Calculated properties

Crystal  System  Functional  Remark  Quadrupole coupling C_Q of ⁷¹Ga [MHz]  Field-gradient asymmetry η
low-density amorphous InGaZnO4 (5.53 g/cm³)  Ga atom (neighbours O at 1.76, 1.77 and 1.80 Å; nearest metal Ga at 2.94 Å; 2.39 Å from the defect) at an O vacancy (charge +2; the missing O was bonded to 1 In, 1 Ga and 2 Zn; nearest metals Ga at 2.4 Å, In at 2.5 Å, Zn at 2.5 Å, Zn at 2.8 Å and Ga at 3.2 Å)  r2SCAN  such values missed their lab check; a learned potential made the glass  63.4  0.20